Simulation summary

| Crystal | Case | Theory | Remark | Result |
|---|---|---|---|---|
| hydroxylated monoclinic HfO2(001) with 7.6 bridging OH/nm² | reaction O-H* + TaCl5 → O-TaCl4* + HCl (first ligand exchange), A = 1.06 nm² per surface cell | r2SCAN+rVV10 | - | Bader charge of the reacting H atom at the transition state 0.52 e; Bader charge of the reacting Ta atom at the transition state 2.75 e; Bader charge of the reacting Cl atom at the transition state -0.54 e |
| amorphous Si3N4 surface with 4.3 NH2 nm⁻² and 4.3 NH nm⁻² | reaction N-H* + SiMe3(NMe2) → N-SiMe3* + HNMe2 (SiMe3(NMe2) = (dimethylamino)trimethylsilane), A = 1.16 nm² per cell | r2SCAN+rVV10 | one patch of a glass that a learned potential made; the slab has a lower form | Bader charge of the reacting H atom at the transition state 0.51 e; Bader charge of the reacting Si atom at the transition state 2.96 e |
| amorphous TiO2 with 4.1 OH per nm² | reaction O-H* + Mo(NtBu)2(NMe2)2 → O-Mo(NtBu)(NHtBu)(NMe2)2* (Mo(NtBu)2(NMe2)2 = bis(tert-butylimido)bis(dimethylamido)molybdenum), 1.46 nm² cell | r2SCAN+rVV10 | one patch of a glass that a learned potential made | Bader charge of the reacting H atom at the transition state 0.57 e; Bader charge of the reacting Mo atom at the transition state 2.34 e; Bader charge of the reacting N atom at the transition state -1.17 e |
| amorphous SiO2 with 4.1 OH/nm² | reaction O-H* + RuO4 → O-RuO3(OH)* at a full inhibitor layer of 1,2,4-triazole (bound by triazole + OH* → C2H2N3* + H2O; 3.4 per nm²), less one molecule per cell,, A = 1.45 nm² per cell | r2SCAN+rVV10 | one patch of a glass that a learned potential made; the slab has a lower form | Bader charge of the reacting H atom at the transition state 0.65 e; Bader charge of the reacting Ru atom at the transition state 2.44 e |